When TiNiGa (space group P63/mmc) is calculated with DFT (r2SCAN), the total magnetic moment per atom is 0.00 μB per atom.

We ran DFT (r2SCAN) on hexagonal Mn2Si (space group P6_3/mmc) and found that its total magnetic moment per atom is 2.01 μB per atom.

We ran r2SCAN+rVV10 on monoclinic Ba3AuAs (space group C2/m) and found that its total magnetic moment per atom is 0.14 μB per atom.

We ran r2SCAN+U on orthorhombic Ba3FeO5 (space group Fmmm) and found that its total magnetic moment per atom is 0.44 μB per atom.